First-principles data

Compound; Symmetry; System; Functional; Remark; Electron effective mass [electron masses]
BaAl2Ga2O7; P63/m; at 4.5 GPa; r²SCAN; -; 0.39
Cs2GeClBr3; Immm, No. 71; -3% (001) biaxial strain; r²SCAN; -; 0.15
C10H6O6; C2/c, No. 15; at p = 6 GPa; optB88-vdW; -; 2.01
Ca2SrBaS8; P422, No. 89; -; PBEsol+D3; -; 0.54
ordered GeS0.5Se0.5; Pmn21, No. 31; -0.8% (010) biaxial strain; rev-vdW-DF2; -; 0.27
AlInTe3; R3m; -; r2SCAN+D3(BJ); -; 0.29
α-O; C2/m, No. 12; under biaxial strain of -4.5% in the (100) plane, other dimensions fixed; rVV10; doubtful: the cells may differ in a second way, such as a distortion that only some of them made, so their differences needn't come from the stated change; 2.63
C4H4Cl2HgN2; C2/c, No. 15; -; LDA; -; 2.04
Sr4Sb2S; I4/mmm, No. 139; -; r2SCAN+SOC; -; 0.31
C8H8OSe2; P-1; -; rVV10; doubtful: two programs disagree under rVV10; 3.83
Hf2GeSiO8; P2/m, No. 10; -; r²SCAN; -; 0.47
C12Cl8N4Se2; C2/m; -; LDA; doubtful: the gap is so narrow that the bands may be inverted; 7.02
Hg2MgTe3; Cc, No. 9; -; WC; -; 0.04
SnTiHfS6; R-3, No. 148; R-3 chemical order, 100% hetero-pairs; rev-vdW-DF2; doubtful: the gap is so narrow that the bands may be inverted; 0.86
Li2O; P42/mnm, No. 136; -; GGA-PBEsol; -; 0.58
Mg2ZnSnO4; C2/m; -; LDA; doubtful: it relaxed to a cell whose proportions differ from the given one's by over 8%; 0.62